crystal & symmetry & functional & enthalpy of formation [eV atom⁻¹] & lab value \\
\hline
tetragonal PtThTe & P4/nmm & DFT (PBE) & -1.2 & - \\
RuSi2 & Cmce & DFT (r2SCAN) & -0.6 & RuSi2 (phase not stated): formation enthalpy -16 kcal/mol, or -0.231 eV/atom (298 K) \\
monoclinic La2CoFeO6 & C2/m & r2SCAN+U & -2.7 & - \\
tetragonal KPtH2 & P4/mmm & DFT (r2SCAN) & -0.3 & - \\
orthorhombic Ca2AuN & Cmcm & DFT (r2SCAN) & -0.9 & - \\
hexagonal ThCo3Ni2 & P6/mmm & DFT (r2SCAN) & -0.2 & - \\
hexagonal SrBrCl & P-62m & DFT (r2SCAN) & -2.6 & - \\
orthorhombic BaCaGe & Pnma & DFT (r2SCAN) & -0.7 & - \\
tetragonal KPt2Be2 & I4/mmm & DFT (r2SCAN) & -0.3 & - \\
tetragonal Ba2NiTiO5 & P4/mmm & r2SCAN+rVV10 & -2.7 & - \\
Ba2BiScO6 & Fm-3m & hybrid DFT (HSE06) & -2.5 & - \\
rhombohedral dysprosium oxyfluoride & - & DFT (r2SCAN) & -4.2 & - \\
trigonal LiLaPo2 & P3m1 & r2SCAN+rVV10 & -1.3 & - \\
trigonal NbMoCN & P3m1 & DFT (r2SCAN) & -0.7 & - \\
monoclinic AlNbO4 & C2/m & optB86b-vdW & -3.0 & - \\
GaBrCl & C2/m & r2SCAN+D4 & -1.0 & - \\
hexagonal Sc2SnTe & P-6m2 & DFT (r2SCAN) & -1.0 & - \\
ScTaO4 & I41md & DFT (r2SCAN) & -3.5 & - \\
KAu(IO3)4 & C2 & DFT (r2SCAN) & -0.5 & - \\
trigonal vanadium diselenide & P-3m1 & DFT (PBEsol) & -0.7 & - \\
monoclinic Ca3H(BH4)2As & P21 & DFT (r2SCAN) & -0.6 & - \\
monoclinic ZrTi2S6 & C2/m & r2SCAN+rVV10 & -1.6 & - \\
orthorhombic NaBI4 & Cmcm & r2SCAN+rVV10 & -0.5 & - \\
hexagonal Re3Tc & P63/mmc & DFT (LDA) & 0.0 & - \\